DFT results

formula  case  method  remark  log10 of the net rate per site in s⁻¹, ignoring competing reactions (150 °C)  log10 of the net rate per site in s⁻¹, ignoring competing reactions (250 °C)  log10 of the net rate per site in s⁻¹, ignoring competing reactions (350 °C)
bare W(110) surface  reaction Mo(CO)6 → Mo(CO)6* (between the inhibitors) at a full inhibitor layer of bis(dimethylamino)dimethylsilane (bound by SiMe2(NMe2)2 → SiC4H12N* + C2H6N*; 1.3 per nm²), 1.48 nm² cell, gas at 10 Pa  transition-state theory on r²SCAN+rVV10  not checked against measurements; from a constrained structure, not a true saddle; the inhibitors move aside, over an unknown barrier; the top may be a constrained point on the way into the layer; with estimated vibrations  1.2  0.5  0.1